Calculated properties

According to DFT-PBEsol, an adsorbed Mo monomer on compressively strained Al(111) (1.5%, biaxial) (remark: not checked against measurements; the search for paths was incomplete; a saddle lies slightly off the traced path; functionals disagree on its spin) has a lowest hopping diffusion barrier of 0.089 eV and an Ea for exchange with a surface atom of 0.572 eV.
According to DFT-PBEsol, an individual Au adatom on Rh(111) at +3% (tensile) in-plane biaxial strain (remark: not checked against measurements) has a lowest hopping diffusion barrier of 0.147 eV.
At the RPBE level, a Si monomer on Ir(100) (remark: the same calculation in r2SCAN+rVV10 missed its lab check on barriers) shows a lowest hopping diffusion barrier of 1.177 eV and an Ea for exchange with a surface atom of 1.064 eV.
According to DFT-PBEsol, an O monomer on W(100) (remark: the same calculation in r2SCAN+rVV10 missed its lab check on barriers) has a lowest hopping diffusion barrier of 0.704 eV and a hopping barrier in the direction with the second-lowest diffusion barrier of 0.715 eV.